Formula  Symmetry  Theory  net spin moment [Bohr magnetons per atom]
Ru2BaGe2  I4/mmm, #139  PBE  0.0